DFT results

Crystal & Space group & Case & Functional & γ_surf [J/m2] \\
\hline
LiAuSc6I12 & R-3 & (10-10)-oriented surface & r2SCAN+rVV10 & 0.27 \\
Ti4Au2SiC2 & P6_3/mmc & (0001)-oriented surface & r²SCAN & 0.85 \\